First-principles data

We ran rev-vdW-DF2 on the band of the C-C stretch of CH3 bonded to C (mixed with the rock of CH3 bonded to C; antisymmetric N-C stretch of CH2 bonded to C and N; the 3rd highest in wavenumber of 3 such; one mode per cell) at the reacting site after the step O-H* + SiMe3(NEt2) → O-SiMe2(NEt2)* + CH4 on α-cristobalite SiO2(101) surface with 4.9 single silanol groups per nm² (1.6 nm² surface cell) (remark: not checked against measurements; the product may have lower forms) and found that its infrared intensity per cell for polarization perpendicular to the surface is 20 km/mol.